DFT results

Crystal, Space group, Theory, Shear modulus [GPa], Young's modulus [GPa]
LaReN₂, P4/mmm, r²SCAN, 113, 285
delafossite CuAlO₂, R-3m, r2SCAN+U, 83, 217
TlInO₂(OH)₂, Pm, r²SCAN, 49, 130
CaHfN₂, R-3m, PBEsol, 139, 333